Calculated properties

## ordered Ge0.2Si0.8C (P3m1, No. 156), keeping the SnSi4C5 lattice
PET-MAD-S 1.6 (machine-learned potential) results
elastic stiffness c44: 139.4 GPa
polycrystalline Poisson's ratio ν (Hill average): 0.124
longitudinal sound speed in the polycrystalline material: 10.23 km s⁻¹
vt (polycrystal): 6.700 km s⁻¹
θD from elastic constants: 968.7 K

## Ti5BSn3 (P6_3/mcm, No. 193)
SevenNet-0 (machine-learned potential) results
elastic stiffness c44: 50.85 GPa
polycrystalline Poisson's ratio ν (Hill average): 0.320
longitudinal sound speed in the polycrystalline material: 5.236 km s⁻¹
vt (polycrystal): 2.697 km s⁻¹
θD from elastic constants: 347.3 K

## antiperovskite Mn4N
GGA-PBEsol results
elastic stiffness c44: 142.1 GPa
maximum local spin moment: 3.067 μB
polycrystalline Poisson's ratio ν (Hill average): 0.233
longitudinal sound speed in the polycrystalline material: 7.668 km s⁻¹
vt (polycrystal): 4.522 km s⁻¹
θD from elastic constants: 692.2 K
measured: ordered moment 3.9 μB (for Mn, corner site, neutron diffraction)

## La3RhAl3Sn2 (P-62m)
PET-MAD-S 1.6 (machine-learned potential) results
elastic stiffness c44: 53.99 GPa
polycrystalline Poisson's ratio ν (Hill average): 0.253
longitudinal sound speed in the polycrystalline material: 4.240 km s⁻¹
vt (polycrystal): 2.437 km s⁻¹
θD from elastic constants: 276.3 K

## MgSc2N (P6_3/mmc, No. 194)
MACE-MPA-0 (machine-learned potential) results
elastic stiffness c44: 10.56 GPa
polycrystalline Poisson's ratio ν (Hill average): 0.314
longitudinal sound speed in the polycrystalline material: 5.837 km s⁻¹
vt (polycrystal): 3.041 km s⁻¹
θD from elastic constants: 386.6 K

## ScAgSe2 (P3m1, No. 156)
MACE-MPA-0 (machine-learned potential) results
elastic stiffness c44: 11.59 GPa
polycrystalline Poisson's ratio ν (Hill average): 0.368
longitudinal sound speed in the polycrystalline material: 3.842 km s⁻¹
vt (polycrystal): 1.758 km s⁻¹
θD from elastic constants: 203.2 K

## Hg2GeSe4 (I-42m, No. 121)
PET-OMAD-S (machine-learned potential) results
elastic stiffness c44: 19.47 GPa
polycrystalline Poisson's ratio ν (Hill average): 0.306
longitudinal sound speed in the polycrystalline material: 2.500 km s⁻¹
vt (polycrystal): 1.322 km s⁻¹
θD from elastic constants: 145.5 K

## CuIn2PSe2 (I-4m2, No. 119)
GGA-PBEsol results
elastic stiffness c44: 34.38 GPa
polycrystalline Poisson's ratio ν (Hill average): 0.326
longitudinal sound speed in the polycrystalline material: 4.242 km s⁻¹
vt (polycrystal): 2.156 km s⁻¹
θD from elastic constants: 247.6 K